Computed values

Crystal & Symmetry & Case & Functional & Remark & Result \\
\hline
Ca$_{2}$Cu$_{4}$SiGe & #164 & (10$\bar{1}$0) slab, 7.1 Å thick film & PBEsol+D3 & - & mean density of states in a window of roughly ±0.2 eV centred on E$_{F}$ 0.331 states/eV per atom \\
Ca$_{2}$AgAl$_{7}$ & #99 & neutral aluminum-site vacancy ($\mathrm{V_{Al}}$) (site 3 of 5), vs. pure elements, 40 atoms/cell & HSE06 & doubtful: it includes the strain energy of another functional's geometry & defect formation enthalpy ΔH$_{f}$ 1.08 eV \\
Sc5HfZn6 & Cmmm & - & r²SCAN+SOC & doubtful: it includes the strain energy of another functional's geometry & enthalpy of formation -0.38 eV/atom \\
Co2Al3Si & Fd-3m & - & GGA-PBEsol & - & Poisson's ratio from the Hill-averaged bulk and shear moduli 0.242 \\
BaScO$_{3}$ & #221 & substitutional hafnium impurity at the scandium site ($\mathrm{Hf_{Sc}}$), site fraction 1/8 & GGA-PBEsol & - & mean density of states in a window of roughly ±0.4 eV centred on E$_{F}$ 0.923 states/eV per atom \\
Mo$_{3}$PdSe$_{8}$ & #148 & - & SevenNet-l3i5 (machine-learned potential) & - & volume per atom 20.2 A^3/atom \\
AgCu$_{4}$Sn & #216 & substitutional cadmium impurity at the tin site ($\mathrm{Cd_{Sn}}$), site fraction 1/4 & SOGGA & - & mean density of states in a window of roughly ±0.4 eV centred on E$_{F}$ 0.363 states/eV per atom \\
Pt$_{2}$Pd$_{8}$Sn & #12 & (0 0 1) slab, 17.8 Å thick film & optB88-vdW & doubtful: it includes the strain energy of another functional's geometry & surface energy 2.13 J/m2 \\
scandium orthoaluminate perovskite & - & (1 0 0) slab, 10.4 Å thick film & LDA & doubtful: it includes the strain energy of another functional's geometry & surface energy 2.01 J/m2 \\
yttrium nickel borocarbide & #139 & (1 0 0) slab, 3.5 Å thick film & r²SCAN & - & work function Φ 4.29 eV \\
IrPd$_{3}$Zn$_{4}$ & #123 & - & r²SCAN & - & mean density of states in a window of roughly ±0.4 eV centred on E$_{F}$ 0.270 states/eV per atom \\
Ta$_{5}$Te$_{2}$ & #139 & freestanding sheet, 1 monolayer & rev-vdW-DF2 & doubtful: it includes the strain energy of another functional's geometry & enthalpy of formation -0.09 eV/atom \\
delta′-dititanium nitride & #141 & substitutional niobium impurity at the titanium site ($\mathrm{Nb_{Ti}}$), site fraction 1/20 & r²SCAN & - & substitutional energy 0.75 eV \\
Pt$_{3}$SeS$_{5}$ & #8 & - & rev-vdW-DF2 & doubtful & hole conductivity effective mass (directional harmonic mean) 0.539 m0 \\
ordered Hg$_{0.75}$Zn$_{0.25}$S & #215 & neutral mercury-site vacancy ($\mathrm{V_{Hg}}$), vs. pure elements, 32 atoms/cell & r²SCAN+SOC & doubtful: it includes the strain energy of another functional's geometry & defect formation enthalpy ΔH$_{f}$ 2.69 eV \\
ordered Zr$_{1.5}$Ti$_{1.5}$Au & #25 & neutral zirconium-site vacancy ($\mathrm{V_{Zr}}$) (site 2 of 2), simulation box of 32 atoms & r²SCAN & - & mean density of states in a window of roughly ±0.4 eV centred on E$_{F}$ 1.019 states/eV per atom \\
Fe$_{2}$Co$_{3}$Pt$_{5}$ & #123 & - & LDA & - & mean density of states in a window of roughly ±0.4 eV centred on E$_{F}$ 1.202 states/eV per atom; spin polarisation of the electronic states near the Fermi level -39.38 %; highest spin moment of any atom 2.752 Bohr magnetons \\
AgAsO$_{3}$ & #12 & (1 1 0) slab, 16.3 Å thick film & TASK & - & CBM depth below vacuum 4.37 eV \\
Ba$_{4}$Ge$_{2}$O & #11 & substitutional tin impurity at the germanium site ($\mathrm{Sn_{Ge}}$) (site 1 of 2), site fraction 1/8 & WC & doubtful: it includes the strain energy of another functional's geometry & substitutional energy -0.23 eV \\
K$_{2}$CuO$_{2}$ & - & (110) thin film, roughly 11 angstroms thick, using the ordered phase's crystallographic axes, outermost copper atoms replaced by cobalt & GGA-PBEsol & - & spin polarisation of the electronic states near the Fermi level -83.87 %; highest spin moment of any atom 2.191 Bohr magnetons \\
SrSO2 & Aea2 & - & LDA & doubtful: it includes the strain energy of another functional's geometry & mixing enthalpy with respect to Aea2 SrS$_{3}$ and Aea2 SrO$_{3}$ -636.3 meV per atom \\
YPtAg & #63 & (0 1 0) slab, 9.5 Å thick film & HSE06 & - & calculated energy gap 0.00 eV \\
Zn$_{5}$SSe$_{3}$Te & #8 & neutral tellurium self-interstitial ($\mathrm{Te_{i}}$), simulation box of 30 atoms & r²SCAN & - & largest displacement magnitude among host-lattice atoms 1.320 Å \\
ZrPt4Pd & Cmcm & (010) surface, 17.8 Å film & HSE06 & doubtful: it includes the strain energy of another functional's geometry & surface energy 2.34 J/m2 \\